Crystal; Space group; Functional; Result
monoclinic CuBeGaSe3; Cc; HSE06; calculated band gap 2.11 eV
Sc3PbS; Cmcm; r2SCAN; energy of formation -1.15 eV per atom